Crystal & Space group & Case & Theory & Remark & Result \\
\hline
ordered Cd$_{0.2}$Mg$_{0.6}$Zn$_{0.2}$O & P1 & - & HSE06 hybrid DFT & - & onset of strong absorption (10 per μm) 4.126 eV; reflectance at 589 nm 8.225 %; refractive index at 589 nm 1.804; extinction coefficient at 589 nm 0.000; refractive index at 193 nm 1.835; extinction coefficient at 193 nm 0.391 \\
ZrPS & C2/m & neutral S vacancy, 30-atom cell & r2SCAN meta-GGA & - & mean outward shift of the defect site's first shell of neighbours 0.130 Å; largest shift of a host atom 0.150 Å \\
Zn$_{3}$AsCl$_{3}$ & Pm & germanium on the arsenic site, on 1 of 4 sublattice sites & HSE06 hybrid DFT & doubtful: a hybrid seldom loses a moment, so this one has probably kept a false state from its start & calculated widest gap near the Fermi level 0.957 eV; calculated gap between filled and empty levels 0.000 eV; net spin moment of the cell 0.000 μB; largest spin moment on one atom 0.000 μB \\
CuRhF$_{6}$ & P-31c & neutral copper vacancy defect, 48-atom simulation cell & HISS & doubtful: the cells may be in different spin or electronic states, so their differences needn't come from the stated change & calculated widest gap near the Fermi level 1.550 eV; calculated gap between filled and empty levels 1.083 eV; largest spin moment on one atom 1.285 μB \\